First-principles data

compound; space group; method; electrons per atom (filled shells, Rb 4p); band centre from the valence band top (filled shells, Rb 4p) [eV]; electrons per atom (filled shells, K 3p); band centre from the valence band top (filled shells, K 3p) [eV]; electrons per atom (filled shells, Mo 4d); electrons per atom (filled shells, Se 4p)
RbKMoSe4; #11; r²SCAN+rVV10; 6.0; -10.53; 6.0; -13.31; 5.0; 4.6